When Sb6S2Te7 (P-1) is calculated with Hartree-Fock (remark: doubtful), the calculated widest band gap in the vicinity of the Fermi level is 3.804 eV and the calculated E_gap (HOMO-LUMO) is 3.804 eV.

When the (110) surface of antifluorite Li2S (Fm-3m) (4.0 Å film) is calculated with HSE06@PBE, the electron affinity is 1.62 eV.

When lanthanum indate (Imma) is calculated with rVV10 (remark: doubtful: it includes the strain energy of another functional's geometry), the enthalpy of formation is -2.67 eV atom⁻¹.

When Zr4ZnGaC2 (P-6m2) is calculated with DFT (PBEsol), the D(E) averaged from about 0.2 eV below to about 0.2 eV above E_F is 0.628 states/eV per atom, the Hill-averaged shear modulus G_H is 36.51 GPa, the VRH-averaged elastic modulus E is 99.82 GPa, the elastic constant C11 is 247.9 GPa, the elastic constant C12 is 93.59 GPa and the elastic constant C13 is 64.40 GPa.